IrI3 adsorbed on Si-terminated IrSi(011) (axes b < a < c) / rev-vdW-DF2 / shortest Ir-Si distance (adsorbate Ir, surface Si): 2.38 Å / nearest-neighbor distance from adsorbate Ir to surface Ir: 2.66 Å / shortest I-Si distance (adsorbate I, surface Si): 2.68 Å / shortest I-Ir distance (adsorbate I, surface Ir): 2.90 Å / maximum Ir-I bond length within the adsorbate: 2.83 Å
amorphous InGaZnO4, O atom (bonded to 1 In, 1 Ga and 1 Zn; 3.21 Å from the defect) at interstitial H (charge +1; as a hydroxyl; nearest metals Zn at 2.4 Å, In at 2.7 Å, In at 2.9 Å, Zn at 2.9 Å and In at 2.9 Å) / LAK on r2SCAN geometries (remark: such values missed their lab check; a learned potential made the glass; includes a lasting rearrangement of the glass) / oxygen-17 quadrupolar coupling C_Q: 4.37 MHz
gas-phase reaction SiMe3(OEt) → SiMe3(OH) + C2H4 / transition-state theory on ωB97M(2)//PBE0-D3(BJ) (remark: not checked against measurements) / log10 of the HPL rate constant k∞ in s⁻¹ at 200 °C: -16.4 / log10 of the HPL rate constant k∞ in s⁻¹ at 300 °C: -11.1 / log10 of the HPL rate constant k∞ in s⁻¹ at 400 °C: -7.4
α-quartz SiO2(0001) surface with 9.7 geminal OH groups per nm², etch step (*O)SiCl3 + HCl(g) + H2O(g) → *OH + H2O(g) + SiCl4(g) (HCl breaking the last Si-O back bond, with H2O as the proton's relay; once the site has reacted with 1 HCl), A_cell = 1.44 nm² / HSE06-D3(BJ)//r2SCAN+rVV10 with a CCSD(T) cluster correction (remark: r2SCAN+rVV10 missed its lab check on barriers; a lower adsorbed state, with the proton already passed, may exist) / intrinsic activation barrier (referenced to the adsorbed reactants): 1.34 eV
slab of Pca2_1 ZrO2(111) in contact on both sides with the V face of short-circuited VN(111) electrodes, 6 cation planes thick, rock-salt VN strained to fit the film, abrupt single-domain model, polarization counted from cubic fluorite, at the interface that the polarization points toward / r2SCAN+rVV10 (remark: not checked against measurements; the electrode is strained by up to 6.5%; an electrode reconstructed; the film became distorted at an interface) / interlayer spacing between the last cation layer of the film and the first electrode layer: 2.57 Å / vertical buckling in the electrode's terminating layer at the interface: 0.27 Å / net Bader charge on the half of the electrode adjacent to the interface: 2.51 e/nm² / average atoms-in-molecules (AIM) charge q(O) of the film's outermost oxygen: -1.38 e / maximum vertical offset Δz of the film's O from its outermost cations (positive toward the electrode): 1.19 Å
gas-phase reaction MoF5(SMe) → MoF5 + SMe / PBE0-D3(BJ) / r(Mo-S), leaving ligand, reactant geometry: 2.316 Å / total Mayer-Wiberg bond order to the leaving ligand: 1.22 / relaxed force constant of the cleaved bond, before cleavage: 225 N/m / Bader charge of the leaving ligand in the reactant: -0.08 e / vertical electronic dissociation energy (unrelaxed fragments): 240 kJ/mol
an O vacancy holding one H in amorphous In-Ga-Zn oxide (In:Ga:Zn = 1:3:6), Fermi level at the conduction band minimum, against ½O2 and ½H2 / DD-PBE0 (remark: a learned potential made the glass; not checked against measurements; some of its traps are shallow in r2SCAN, and may ionise in a larger cell) / standard deviation of the formation energy over sites, charge state -1: 0.35 eV
fluorine incorporated in place of oxygen in an amorphous In-Zn-O network (In-to-Zn ratio of 1 to 2), oxygen position formerly bound to one zinc (1.88 Å) and two indium atoms (2.03, 2.05 Å) / HSE06 hybrid DFT (remark: a learned potential made the glass; not checked against measurements; one site in one model) / energy of the oxygen vacancy filling reaction with half a molecule of F2 (defect charge 0 unfilled and +1 filled, Fermi level at the conduction band minimum, negative if favoured): -3.69 eV / energy of the oxygen vacancy filling reaction with half a molecule of F2 (defect charge +2 unfilled and +1 filled, Fermi level at the conduction band minimum, negative if favoured): -4.74 eV
CH3O* → HCHO* + H* on Pt(111) / harmonic transition-state theory on optB88-vdW//rev-vdW-DF2 (remark: the same calculation in rev-vdW-DF2 missed its lab check on barriers) / lg(k_fwd/s⁻¹) at 200 °C: 11.7 / lg(k_fwd/s⁻¹) at 300 °C: 11.9 / lg(k_fwd/s⁻¹) at 400 °C: 12.0 / log10 kb (s⁻¹ per site, unit coverages) at 300 °C: 8.6
interstitial O in amorphous In-Ga-Zn oxide (In:Ga:Zn = 1:4:1), at a site where it rests at charge 0 as a peroxide ion, with O bonded to Ga at 1.96 Å, In at 2.28 Å, and O bonded to Ga at 1.97 Å, Ga at 2.11 Å / HISS (remark: a learned potential made the glass; not checked against measurements, and a related check on crystals missed; one site in one model) / Ec − ε(0/-2): 1.46 eV / ε(0/-2) − Ev: 2.35 eV
clean W(110) surface, reaction SiH2I2 → SiH2I* + I* at a full inhibitor layer of (dimethylamino)trimethylsilane (bound by SiMe3(NMe2) → SiC5H14N* + ½ H2; 2.0 per nm²), less one molecule per cell,, 1.48 nm² supercell, gas pressure 10 Pa / transition-state theory on rev-vdW-DF2//r2SCAN+rVV10 (remark: not checked against measurements; an upper limit; other bonds change too; with estimated vibrations) / log10 of net reaction events per site per second at 250 °C, disregarding competing reactions: 4.1 / log10 of net reaction events per site per second at 400 °C, disregarding competing reactions: 4.1 / log10 of net reaction events per site per second at 550 °C, disregarding competing reactions: 4.0
dissociation of adsorbed CO2 into adsorbed CO and an adsorbed O atom on Ni-terminated δ-Ni2Si(100) (axes b < a < c) / RPBE//rev-vdW-DF2 (remark: the reactant is unbound in this method, so this means little) / activation energy (Ea) relative to the adsorbed reactant state: 0.59 eV
the gas-phase dissociative ionization e⁻ + MoF(NH2) → MoF⁺ + NH2 + 2 e⁻ / B2GP-PLYP-D3(BJ)//ωB97X-D3(BJ) (remark: not checked against measurements) / thermodynamic threshold (T = 0 K): 11.45 eV
gaseous IrClBr, name: bromochloroiridium / ωB97M-V//ωB97X-D3(BJ) / contribution of iridium 5d atomic orbitals to the molecular orbital holding the excess electron in the relaxed anion: 93 % / rms radius of the added electron's orbital at the anion equilibrium geometry: 1.2 Å
nitrogen incorporated in place of oxygen in an amorphous In-Zn-O network (In-to-Zn ratio of 1 to 3), O site originally coordinated by three Zn at 1.97, 1.99 and 2.06 Å and one In at 2.22 Å / HSE06 (relaxed in HSE06) (remark: a learned potential made the glass; not checked against measurements, and a related check on crystals missed; the RPA puts such levels lower in energy; one site in one model) / Ec − ε(+1/-1): 0.76 eV
Al5W (space group P6_322), (10-11) slab, outer planes as cut: Al/W/Al/W at depths of 0.0/0.3/0.6/0.9 Å / r2SCAN+rVV10//rev-vdW-DF2 (remark: not checked against measurements) / vacuum work function: 4.4 eV
polar orthorhombic Hf0.5Zr0.5O2 (space group 29) with a cation-site Ge fraction of 18.8%, σ = 0, Hf13Zr13Ge6O64 SQS (one configuration), lowest path found for P reversal of 32 f.u., no constraint on the path / r2SCAN+rVV10 (remark: not checked against measurements; the polar phase is strongly distorted) / polarization reversal barrier: 113.9 meV per formula unit
the gas-phase abstraction Ir(MeCp)(cod) + OH → Ir(cyclo[C(CH2)CHCHCHCH])(cod) + H2O, cod: 1,5-cyclooctadiene / transition-state theory with Eckart tunneling on ωB97M-V//ωB97X-D3(BJ) (remark: not checked against measurements; overstated, as the saddle lies below the reactants) / log10 of the high-pressure-limit rate constant (cm³ molecule⁻¹ s⁻¹) at 100 °C: -12.2 / log10 of the high-pressure-limit rate constant (cm³ molecule⁻¹ s⁻¹) at 200 °C: -12.5 / log10 of the high-pressure-limit rate constant (cm³ molecule⁻¹ s⁻¹) at 300 °C: -12.7 / log10 of the high-pressure-limit rate constant (cm³ molecule⁻¹ s⁻¹) at 400 °C: -12.8
dissociation of surface-bound cyclo[CH(SiH)CHCHCHCH] into cyclo[CH(Si)CHCHCHCH]* and H* on NbSi2(10-12) terminated by Si / harmonic transition-state theory on r2SCAN+rVV10//rev-vdW-DF2 (remark: the same calculation in rev-vdW-DF2 missed its lab check on barriers) / lg(k_fwd/s⁻¹) at 200 °C: 13.0 / lg(k_fwd/s⁻¹) at 300 °C: 13.1 / lg(k_fwd/s⁻¹) at 400 °C: 13.1 / log10 kb (s⁻¹ per site, unit coverages) at 300 °C: 9.2
molecular O2 trapped interstitially in an amorphous In/Ga/Zn oxide, In:Ga:Zn = 4:2:3, site bordering a void, geometry at charge 0: spin-triplet O2, one O without metal bonds, the other with d(O–In) = 2.59 Å / r2SCAN meta-GGA (remark: a learned potential made the glass; not checked against measurements, and a related check on crystals missed; one site in one model; includes a lasting rearrangement of the glass) / effective Hubbard correlation energy U of the defect: 0.26 eV
MoSi2 (space group I4/mmm), free-standing 0.95 nm diameter [110] nanowire, 24 atoms per repeat, as Mo8Si16 / PBEsol on rescaled r2SCAN geometries (remark: not checked against measurements; partly reconstructed from the ideal cut) / excess energy with respect to bulk at 0 K: 0.919 eV atom⁻¹ / surface excess energy based on nominal area at 0 K: 2.63 J m⁻²
a-HfO2 and a-SiO2 between two TiN(001) electrodes (+1.7 O/nm²), O atom (bonded to 2 Hf at 1.91 to 1.97 Å with an angle of 135°; 4.7 Å into the amorphous HfO2 from the electrode's outer plane) in a stack / PBEsol ΔSCF on r2SCAN geometries (remark: atoms' shifts narrowly missed their lab check; one small model of the interface; the oxide's binding energies are probably too high) / BE(O 1s) from the Fermi level after calibration against a single measured line: 530.89 eV
a-InZnO (In:Zn = 1:1), O atom (neighbours Zn at 1.97 Å (which has 3 O), Zn at 1.99 Å (4 O), Zn at 2.00 Å (4 O), In at 2.34 Å (5 O); 2.97 Å from the defect) at an O vacancy (charge +1; the missing O was bonded to 1 In and 2 Zn; nearest metals Zn at 1.7 Å, Zn at 1.9 Å, In at 2.1 Å, Zn at 3.4 Å and Zn at 3.5 Å) / HSE06 on r2SCAN geometries (remark: not checked against measurements; a learned potential made the glass; this form is never the stable one in HSE06) / isotropic hyperfine interaction constant of the ¹⁷O nucleus: -13.5 MHz / principal ¹⁷O hyperfine coupling constant of smallest magnitude: -5.9 MHz / ¹⁷O hyperfine principal value (intermediate in magnitude): -6.0 MHz / principal value of A(¹⁷O) with the largest magnitude: -28.7 MHz
borosilicate glass with a 4:15 molar ratio of boron to silicon (model composition Si30B8O72), reaction B-O + NH3 → B-NH2 + H-O of one molecule with one B-O bond, one reaction site chosen for a low transition state: 1.37 Å bond, attacked B 3-fold coordinated by O, leaving O linked to 1 B and 1 Si at 124° from the bond / rev-vdW-DF2 on r2SCAN+rVV10 geometries (remark: barely checked against measurements; the glass is a bond-switching model; probably about 0.2 eV too low, to judge by coupled cluster on molecules) / ETS (vs. free gas + empty glass): 0.33 eV / reaction barrier measured from the molecule's most stable state beside the bond: 1.30 eV